Computed values

aqueous cleavage of the Si-Si bond of SiH3-SiH3 (a cluster model of silicon) by water (helped by H3PO4), with 3 extra water molecules treated explicitly, 1 mol L⁻¹ etchant, direct pathway involving no adduct; ωB97M-V/SMD//B3LYP-D4 (remark: this method missed its lab check); gas-phase electronic term ΔE‡_gas of the Gibbs energy of activation at 25 °C 79.4 kJ/mol; continuum solvation term of the activation Gibbs energy ΔG‡ at 25 °C 8.9 kJ/mol; ZPE contribution to ΔG‡ at 25 °C 3.5 kJ/mol; thermal enthalpy contribution to the Gibbs free energy of activation at 25 °C -2.6 kJ/mol; −TΔS‡ at 25 °C 54.0 kJ/mol
the aqueous cleavage of the Sn-O bond of Sn(OH)3-OSn(OH)3 (a cluster model of SnO2) by oxalic acid, 3 further explicit waters, etchant at 1 mol/L, a path on which the metal first binds the new group; ωB97M-V/SMD//B3LYP-D4 (remark: this method missed its lab check; rough, as its top isn't a saddle; the metal has fewer neighbors than in many solids, so may react far more easily than its film; the metal may hold too few waters; ωB97M-V's barriers on metals are below measured ones; forms with a further bridge, which can be much lower, were left out); gas-phase electronic term ΔE‡_gas of the Gibbs energy of activation at 25 °C 3.2 kJ/mol; continuum solvation term of the activation Gibbs energy ΔG‡ at 25 °C 50.4 kJ/mol; ZPE contribution to ΔG‡ at 25 °C 0.1 kJ/mol; thermal enthalpy contribution to the Gibbs free energy of activation at 25 °C -1.2 kJ/mol; −TΔS‡ at 25 °C 2.4 kJ/mol
the aqueous cleavage of the Si-O bond of SiF2-O in the ring SiF2O(SiH2O)2 (a cluster model of strained SiO2) by H3PO4, 3 further explicit waters, etchant at 1 mol/L, associative path; ωB97M-V/SMD//B3LYP-D4 (remark: this method missed its lab check); gas-phase electronic term ΔE‡_gas of the Gibbs energy of activation at 25 °C -96.8 kJ/mol; continuum solvation term of the activation Gibbs energy ΔG‡ at 25 °C 78.7 kJ/mol; ZPE contribution to ΔG‡ at 25 °C 6.8 kJ/mol; thermal enthalpy contribution to the Gibbs free energy of activation at 25 °C -2.1 kJ/mol; −TΔS‡ at 25 °C 61.2 kJ/mol
the aqueous cleavage of the B-N bond of B(OH)2-NHSiH3 (a cluster model of SiBN) by HF, 3 further explicit waters, etchant at 1 mol/L, associative path; ωB97M-V/SMD//B3LYP-D4 (remark: this method missed its lab check); gas-phase electronic term ΔE‡_gas of the Gibbs energy of activation at 25 °C 43.9 kJ/mol; continuum solvation term of the activation Gibbs energy ΔG‡ at 25 °C -22.1 kJ/mol; ZPE contribution to ΔG‡ at 25 °C 1.9 kJ/mol; thermal enthalpy contribution to the Gibbs free energy of activation at 25 °C 0.9 kJ/mol; −TΔS‡ at 25 °C 47.5 kJ/mol
aqueous-phase reaction in which H2O2 oxidizes the Si-H bond of a SiH2(GeH3)-H cluster used to model SiGe, 3 additional explicit water molecules, 1 M etchant, stepwise oxidation; ωB97M-V/SMD//B3LYP-D4 (remark: this method missed its lab check); gas-phase electronic term ΔE‡_gas of the Gibbs energy of activation at 25 °C 79.6 kJ/mol; continuum solvation term of the activation Gibbs energy ΔG‡ at 25 °C 22.9 kJ/mol; ZPE contribution to ΔG‡ at 25 °C -4.3 kJ/mol; thermal enthalpy contribution to the Gibbs free energy of activation at 25 °C 1.6 kJ/mol; −TΔS‡ at 25 °C 40.6 kJ/mol
the aqueous cleavage of the Si-N bond of SiH(NH2)2-NHSiH3 (a cluster model of hydrogen-rich nitride or polysilazane) by OH⁻, 3 further explicit waters, etchant at 1 mol/L, associative path; ωB97M-V/SMD//B3LYP-D4 (remark: this method missed its lab check; ωB97M-V's Si-N barriers are far below those from measured etch rates); gas-phase electronic term ΔE‡_gas of the Gibbs energy of activation at 25 °C -47.3 kJ/mol; continuum solvation term of the activation Gibbs energy ΔG‡ at 25 °C 26.9 kJ/mol; ZPE contribution to ΔG‡ at 25 °C 14.3 kJ/mol; thermal enthalpy contribution to the Gibbs free energy of activation at 25 °C -7.7 kJ/mol; −TΔS‡ at 25 °C 70.4 kJ/mol
aqueous-phase Si–O bond-breaking reaction between HF and Si(OH)2F-OH, associative pathway, 3 additional explicit waters, etchant concentration 1 mol/L; ωB97M-V/SMD//B3LYP-D4 (remark: this method missed its lab check); gas-phase electronic term ΔE‡_gas of the Gibbs energy of activation at 25 °C 3.7 kJ/mol; continuum solvation term of the activation Gibbs energy ΔG‡ at 25 °C -22.5 kJ/mol; ZPE contribution to ΔG‡ at 25 °C 7.6 kJ/mol; thermal enthalpy contribution to the Gibbs free energy of activation at 25 °C -2.0 kJ/mol; −TΔS‡ at 25 °C 52.8 kJ/mol
the aqueous oxidation of the Ga-Sb bond of Ga(OH)2(H2O)-SbH2 (a cluster model of GaSb) by H2O2, 3 further explicit waters, etchant at 1 mol/L, multistep oxidation; ωB97M-V/SMD//B3LYP-D4 (remark: this method missed its lab check; B3LYP-D4 and ωB97M-V disagree, so the saddle may be misplaced; probably too high, as this functional overestimates saddles with a long O-O bond; the metal has fewer neighbors than in many solids, so may react far more easily than its film; the metal may hold too few waters; ωB97M-V's barriers on metals are below measured ones); gas-phase electronic term ΔE‡_gas of the Gibbs energy of activation at 25 °C -36.1 kJ/mol; continuum solvation term of the activation Gibbs energy ΔG‡ at 25 °C 82.7 kJ/mol; ZPE contribution to ΔG‡ at 25 °C 2.9 kJ/mol; thermal enthalpy contribution to the Gibbs free energy of activation at 25 °C -3.3 kJ/mol; −TΔS‡ at 25 °C 62.3 kJ/mol
Si–Si cleavage step in silicon wet etching by aqueous HF/acetic acid (cluster model SiH2(SiH3)-SiH3), 3 more waters included explicitly, 1 mol dm⁻³ etchant with its components already associated, proceeds associatively; ωB97M-V/SMD//B3LYP-D4 (remark: this method missed its lab check); gas-phase electronic term ΔE‡_gas of the Gibbs energy of activation at 25 °C 101.1 kJ/mol; continuum solvation term of the activation Gibbs energy ΔG‡ at 25 °C -42.5 kJ/mol; ZPE contribution to ΔG‡ at 25 °C -6.2 kJ/mol; thermal enthalpy contribution to the Gibbs free energy of activation at 25 °C 3.7 kJ/mol; −TΔS‡ at 25 °C 46.1 kJ/mol
Si-C bond breaking in the Si(OH)2F-CH2SiH3 model cluster for SiC or SiCO (etch species: HF2⁻, solvent: water), associative pathway, 3 additional explicit waters, etchant concentration 1 mol/L; ωB97M-V/SMD//B3LYP-D4 (remark: this method missed its lab check); gas-phase electronic term ΔE‡_gas of the Gibbs energy of activation at 25 °C 56.4 kJ/mol; continuum solvation term of the activation Gibbs energy ΔG‡ at 25 °C 22.4 kJ/mol; ZPE contribution to ΔG‡ at 25 °C 3.5 kJ/mol; thermal enthalpy contribution to the Gibbs free energy of activation at 25 °C 1.1 kJ/mol; −TΔS‡ at 25 °C 51.6 kJ/mol
the aqueous cleavage of the Si-Si bond of SiH2(OH)-SiH2CH3 (a cluster model of carbon-doped silicon) by water, 3 further explicit waters, in pure water, direct path with no adduct; ωB97M-V/SMD//B3LYP-D4 (remark: this method missed its lab check); gas-phase electronic term ΔE‡_gas of the Gibbs energy of activation at 25 °C 167.4 kJ/mol; continuum solvation term of the activation Gibbs energy ΔG‡ at 25 °C -78.7 kJ/mol; ZPE contribution to ΔG‡ at 25 °C 2.3 kJ/mol; thermal enthalpy contribution to the Gibbs free energy of activation at 25 °C -1.2 kJ/mol; −TΔS‡ at 25 °C 40.3 kJ/mol
the aqueous cleavage of the Si-C bond of Si(OH)3-CH3 (a cluster model of a low-k organosilicate) by F⁻ with NH4⁺, 3 further explicit waters, etchant at 1 mol/L, its parts already together, associative path; ωB97M-V/SMD//B3LYP-D4 (remark: this method missed its lab check); gas-phase electronic term ΔE‡_gas of the Gibbs energy of activation at 25 °C 60.9 kJ/mol; continuum solvation term of the activation Gibbs energy ΔG‡ at 25 °C 44.4 kJ/mol; ZPE contribution to ΔG‡ at 25 °C 2.8 kJ/mol; thermal enthalpy contribution to the Gibbs free energy of activation at 25 °C -2.4 kJ/mol; −TΔS‡ at 25 °C 58.4 kJ/mol
aqueous-phase reaction in which H2O2 oxidizes the Si-H bond of a Si(GeH3)F2-H cluster used to model SiGe, 3 additional explicit water molecules, 1 M etchant, stepwise oxidation; ωB97M-V/SMD//B3LYP-D4 (remark: this method missed its lab check; probably too high, as this functional overestimates saddles with a long O-O bond); gas-phase electronic term ΔE‡_gas of the Gibbs energy of activation at 25 °C 28.4 kJ/mol; continuum solvation term of the activation Gibbs energy ΔG‡ at 25 °C 18.7 kJ/mol; ZPE contribution to ΔG‡ at 25 °C -3.8 kJ/mol; thermal enthalpy contribution to the Gibbs free energy of activation at 25 °C -1.1 kJ/mol; −TΔS‡ at 25 °C 53.6 kJ/mol
the aqueous oxidation of the Ge-H bond of GeH(SiH3)(OH)-H (a cluster model of SiGe) by peracetic acid, 3 further explicit waters, etchant at 1 mol/L, one-step oxidation; ωB97M-V/SMD//B3LYP-D4 (remark: this method missed its lab check; B3LYP-D4 and ωB97M-V disagree, so the saddle may be misplaced; probably too high, as this functional overestimates saddles with a long O-O bond; ωB97M-V's barriers for Ge and SiGe are far above those from measured etch rates); gas-phase electronic term ΔE‡_gas of the Gibbs energy of activation at 25 °C 71.0 kJ/mol; continuum solvation term of the activation Gibbs energy ΔG‡ at 25 °C 8.6 kJ/mol; ZPE contribution to ΔG‡ at 25 °C -3.3 kJ/mol; thermal enthalpy contribution to the Gibbs free energy of activation at 25 °C 1.8 kJ/mol; −TΔS‡ at 25 °C 46.0 kJ/mol
Si–Si bond-breaking reaction in H2O solution between the F⁻ anion and an edge SiH2-Si unit of the H-saturated Si10 cage representing a silicon (100) facet, with 3 extra water molecules treated explicitly, 1 mol L⁻¹ etchant, direct pathway involving no adduct; ωB97M-V/SMD//B3LYP-D4 (remark: this method missed its lab check); gas-phase electronic term ΔE‡_gas of the Gibbs energy of activation at 25 °C -62.5 kJ/mol; continuum solvation term of the activation Gibbs energy ΔG‡ at 25 °C 97.5 kJ/mol; ZPE contribution to ΔG‡ at 25 °C -1.1 kJ/mol; thermal enthalpy contribution to the Gibbs free energy of activation at 25 °C -2.3 kJ/mol; −TΔS‡ at 25 °C 62.7 kJ/mol
the aqueous cleavage of the Si-O bond of Si(OH)2F-OSi(OH)3 (a cluster model of SiO2) by H3PO4, 3 further explicit waters, etchant at 1 mol/L, associative path; ωB97M-V/SMD//B3LYP-D4 (remark: this method missed its lab check); gas-phase electronic term ΔE‡_gas of the Gibbs energy of activation at 25 °C -104.3 kJ/mol; continuum solvation term of the activation Gibbs energy ΔG‡ at 25 °C 72.8 kJ/mol; ZPE contribution to ΔG‡ at 25 °C 12.5 kJ/mol; thermal enthalpy contribution to the Gibbs free energy of activation at 25 °C -9.9 kJ/mol; −TΔS‡ at 25 °C 80.3 kJ/mol
the aqueous oxidation of the Si-H bond of Si(OSiH3)2(SiH3)-H (a cluster model of silicon's native oxide) by peracetic acid, 3 further explicit waters, etchant at 1 mol/L, multistep oxidation; ωB97M-V/SMD//B3LYP-D4 (remark: this method missed its lab check); gas-phase electronic term ΔE‡_gas of the Gibbs energy of activation at 25 °C 40.2 kJ/mol; continuum solvation term of the activation Gibbs energy ΔG‡ at 25 °C -10.2 kJ/mol; ZPE contribution to ΔG‡ at 25 °C 6.5 kJ/mol; thermal enthalpy contribution to the Gibbs free energy of activation at 25 °C -5.3 kJ/mol; −TΔS‡ at 25 °C 70.3 kJ/mol
the aqueous cleavage of the Si-O bond of Si(CH3)(OH)2-OSiH3 (a cluster model of a low-k organosilicate) by NH3, 3 further explicit waters, etchant at 1 mol/L, associative path; ωB97M-V/SMD//B3LYP-D4 (remark: this method missed its lab check); gas-phase electronic term ΔE‡_gas of the Gibbs energy of activation at 25 °C 77.1 kJ/mol; continuum solvation term of the activation Gibbs energy ΔG‡ at 25 °C -40.6 kJ/mol; ZPE contribution to ΔG‡ at 25 °C 16.8 kJ/mol; thermal enthalpy contribution to the Gibbs free energy of activation at 25 °C -6.3 kJ/mol; −TΔS‡ at 25 °C 65.1 kJ/mol
aqueous cleavage of the Si-O bond of Si(OH)-O at a corner of the prism Si6O9, on the edge between its two triangles, whose other corners bear H (a cluster model of SiO2) by acid hydrolysis with H3O⁺, associative pathway, 3 additional explicit waters, etchant concentration 1 mol/L; ωB97M-V/SMD//B3LYP-D4 (remark: this method missed its lab check; probably too high, as the hydronium must stay beside the bond); gas-phase electronic term ΔE‡_gas of the Gibbs energy of activation at 25 °C 16.7 kJ/mol; continuum solvation term of the activation Gibbs energy ΔG‡ at 25 °C 27.7 kJ/mol; ZPE contribution to ΔG‡ at 25 °C 0.1 kJ/mol; thermal enthalpy contribution to the Gibbs free energy of activation at 25 °C -0.3 kJ/mol; −TΔS‡ at 25 °C 54.8 kJ/mol
cleavage of the Si–O bond by H2O2 (O–O bond retained) in water for the Si(OH)2F-OSiH3 cluster model of SiO2, associative pathway, 3 additional explicit waters, etchant concentration 1 mol/L; ωB97M-V/SMD//B3LYP-D4 (remark: this method missed its lab check); gas-phase electronic term ΔE‡_gas of the Gibbs energy of activation at 25 °C -1.5 kJ/mol; continuum solvation term of the activation Gibbs energy ΔG‡ at 25 °C 12.8 kJ/mol; ZPE contribution to ΔG‡ at 25 °C 4.7 kJ/mol; thermal enthalpy contribution to the Gibbs free energy of activation at 25 °C -6.9 kJ/mol; −TΔS‡ at 25 °C 68.5 kJ/mol
H3O⁺-assisted cleavage of the Si–N bond of Si(NHSiH3)(NH2)2-NH2 (a Si3N4 model cluster) by HF in water, 3 more waters included explicitly, 1 mol dm⁻³ etchant with its components already associated, proceeds associatively; ωB97M-V/SMD//B3LYP-D4 (remark: this method missed its lab check; ωB97M-V's Si-N barriers are far below those from measured etch rates); gas-phase electronic term ΔE‡_gas of the Gibbs energy of activation at 25 °C 4.7 kJ/mol; continuum solvation term of the activation Gibbs energy ΔG‡ at 25 °C 38.0 kJ/mol; ZPE contribution to ΔG‡ at 25 °C -9.1 kJ/mol; thermal enthalpy contribution to the Gibbs free energy of activation at 25 °C 2.8 kJ/mol; −TΔS‡ at 25 °C -5.3 kJ/mol
Si–H bond cleavage by aqueous HF in Si(OSiH3)3-H (a cluster model of the native oxide on Si), associative pathway, 3 additional explicit waters, etchant concentration 1 mol/L; ωB97M-V/SMD//B3LYP-D4 (remark: this method missed its lab check); gas-phase electronic term ΔE‡_gas of the Gibbs energy of activation at 25 °C 48.0 kJ/mol; continuum solvation term of the activation Gibbs energy ΔG‡ at 25 °C -21.4 kJ/mol; ZPE contribution to ΔG‡ at 25 °C -1.1 kJ/mol; thermal enthalpy contribution to the Gibbs free energy of activation at 25 °C -1.7 kJ/mol; −TΔS‡ at 25 °C 59.6 kJ/mol
aqueous Sc-O scission with H3PO4 as the etching species (Sc(OH)F(H2O)-OSc(OH)2(H2O) cluster for Sc2O3), extra explicit waters: 3, etchant: 1 M, path: new group binds to the metal first; ωB97M-V/SMD//B3LYP-D4 (remark: this method missed its lab check; rough, as its top isn't a saddle; the metal has fewer neighbors than in many solids, so may react far more easily than its film; the metal may hold too few waters; ωB97M-V's barriers on metals are below measured ones; forms with a further bridge, which can be much lower, were left out); gas-phase electronic term ΔE‡_gas of the Gibbs energy of activation at 25 °C 65.7 kJ/mol; continuum solvation term of the activation Gibbs energy ΔG‡ at 25 °C -16.8 kJ/mol; ZPE contribution to ΔG‡ at 25 °C -10.1 kJ/mol; thermal enthalpy contribution to the Gibbs free energy of activation at 25 °C 1.9 kJ/mol; −TΔS‡ at 25 °C -5.8 kJ/mol
aqueous Si-O scission with NH3 as the etching species (Si(OSiH3)(OH)2-OSiH3 cluster for SiO2), associative pathway, 3 additional explicit waters, etchant concentration 1 mol/L; ωB97M-V/SMD//B3LYP-D4 (remark: this method missed its lab check); gas-phase electronic term ΔE‡_gas of the Gibbs energy of activation at 25 °C 25.0 kJ/mol; continuum solvation term of the activation Gibbs energy ΔG‡ at 25 °C 12.9 kJ/mol; ZPE contribution to ΔG‡ at 25 °C 11.6 kJ/mol; thermal enthalpy contribution to the Gibbs free energy of activation at 25 °C -12.4 kJ/mol; −TΔS‡ at 25 °C 84.8 kJ/mol
aqueous cleavage of the Ge-O bond of GeH3-OH by H2O2 (keeping its O-O bond), associative pathway, 3 additional explicit waters, etchant concentration 1 mol/L; ωB97M-V/SMD//B3LYP-D4 (remark: this method missed its lab check); gas-phase electronic term ΔE‡_gas of the Gibbs energy of activation at 25 °C 31.7 kJ/mol; continuum solvation term of the activation Gibbs energy ΔG‡ at 25 °C 15.1 kJ/mol; ZPE contribution to ΔG‡ at 25 °C -4.5 kJ/mol; thermal enthalpy contribution to the Gibbs free energy of activation at 25 °C -3.7 kJ/mol; −TΔS‡ at 25 °C 52.4 kJ/mol
aqueous oxidation of the Si-B bond of Si(OH)3-BH3⁻ (a cluster model of boron-doped silicon) by H2O2, oxidation by a one-step mechanism, 1 mol dm⁻³ etchant, 3 explicit water molecules added; ωB97M-V/SMD//B3LYP-D4 (remark: this method missed its lab check; B3LYP-D4 and ωB97M-V disagree, so the saddle may be misplaced; probably too high, as this functional overestimates saddles with a long O-O bond); gas-phase electronic term ΔE‡_gas of the Gibbs energy of activation at 25 °C -35.6 kJ/mol; continuum solvation term of the activation Gibbs energy ΔG‡ at 25 °C 118.3 kJ/mol; ZPE contribution to ΔG‡ at 25 °C 6.3 kJ/mol; thermal enthalpy contribution to the Gibbs free energy of activation at 25 °C -2.8 kJ/mol; −TΔS‡ at 25 °C 57.0 kJ/mol
the aqueous cleavage of the Si-N bond of Si(NH2)F2-NHSiH3 (a cluster model of silicon nitride) by water, 3 further explicit waters, in pure water, associative path; ωB97M-V/SMD//B3LYP-D4 (remark: this method missed its lab check; probably overstates the barrier, as another protonated group would leave first; another path, with a much lower barrier, may be taken instead; ωB97M-V's Si-N barriers are far below those from measured etch rates); gas-phase electronic term ΔE‡_gas of the Gibbs energy of activation at 25 °C 36.4 kJ/mol; continuum solvation term of the activation Gibbs energy ΔG‡ at 25 °C 23.7 kJ/mol; ZPE contribution to ΔG‡ at 25 °C -9.7 kJ/mol; thermal enthalpy contribution to the Gibbs free energy of activation at 25 °C -6.7 kJ/mol; −TΔS‡ at 25 °C 16.6 kJ/mol
the aqueous cleavage of the Si-N bond of Si(OH)3-NH2 (a cluster model of silicon nitride) by HF2⁻, 3 further explicit waters, etchant at 1 mol/L, associative path; ωB97M-V/SMD//B3LYP-D4 (remark: this method missed its lab check; ωB97M-V's Si-N barriers are far below those from measured etch rates); gas-phase electronic term ΔE‡_gas of the Gibbs energy of activation at 25 °C 3.7 kJ/mol; continuum solvation term of the activation Gibbs energy ΔG‡ at 25 °C -53.5 kJ/mol; ZPE contribution to ΔG‡ at 25 °C 24.5 kJ/mol; thermal enthalpy contribution to the Gibbs free energy of activation at 25 °C -4.8 kJ/mol; −TΔS‡ at 25 °C 60.8 kJ/mol
water attack on cluster-modeled SiGe (SiH2(OH)-Ge(GeH3)3) with Si-Ge bond rupture in aqueous solution, 3 additional explicit water molecules, pure water, direct pathway without an adduct; ωB97M-V/SMD//B3LYP-D4 (remark: this method missed its lab check; ωB97M-V's barriers for Ge and SiGe are far above those from measured etch rates); gas-phase electronic term ΔE‡_gas of the Gibbs energy of activation at 25 °C 87.6 kJ/mol; continuum solvation term of the activation Gibbs energy ΔG‡ at 25 °C -60.0 kJ/mol; ZPE contribution to ΔG‡ at 25 °C -3.4 kJ/mol; thermal enthalpy contribution to the Gibbs free energy of activation at 25 °C 0.1 kJ/mol; −TΔS‡ at 25 °C 41.7 kJ/mol
Ge(OH)3-OSi(OH)3 + H2O (aqueous Ge–O cleavage, SiGe oxide cluster model), pure water, 3 explicit water molecules added, via the associative pathway; ωB97M-V/SMD//B3LYP-D4 (remark: this method missed its lab check); gas-phase electronic term ΔE‡_gas of the Gibbs energy of activation at 25 °C -27.5 kJ/mol; continuum solvation term of the activation Gibbs energy ΔG‡ at 25 °C 2.4 kJ/mol; ZPE contribution to ΔG‡ at 25 °C 18.0 kJ/mol; thermal enthalpy contribution to the Gibbs free energy of activation at 25 °C -8.3 kJ/mol; −TΔS‡ at 25 °C 65.4 kJ/mol
wet-etch step in which OH⁻(aq) breaks the Si-Si bond of Si(SiH3)(SnH3)(OH)-SiH3 (cluster model of SiGeSn), associative pathway, 3 additional explicit waters, etchant concentration 1 mol/L; ωB97M-V/SMD//B3LYP-D4 (remark: this method missed its lab check); gas-phase electronic term ΔE‡_gas of the Gibbs energy of activation at 25 °C 69.3 kJ/mol; continuum solvation term of the activation Gibbs energy ΔG‡ at 25 °C -19.2 kJ/mol; ZPE contribution to ΔG‡ at 25 °C -10.1 kJ/mol; thermal enthalpy contribution to the Gibbs free energy of activation at 25 °C -4.3 kJ/mol; −TΔS‡ at 25 °C 13.5 kJ/mol
OH⁻-induced splitting of the Si–Si linkage in Si(SiH3)F2-SiH3 (a molecular model of silicon) in water with N(CH3)4⁺ present, 3 more waters included explicitly, 1 mol dm⁻³ etchant with its components already associated, proceeds associatively; ωB97M-V/SMD//B3LYP-D4 (remark: this method missed its lab check); gas-phase electronic term ΔE‡_gas of the Gibbs energy of activation at 25 °C 17.0 kJ/mol; continuum solvation term of the activation Gibbs energy ΔG‡ at 25 °C 37.0 kJ/mol; ZPE contribution to ΔG‡ at 25 °C -8.6 kJ/mol; thermal enthalpy contribution to the Gibbs free energy of activation at 25 °C 1.9 kJ/mol; −TΔS‡ at 25 °C -6.1 kJ/mol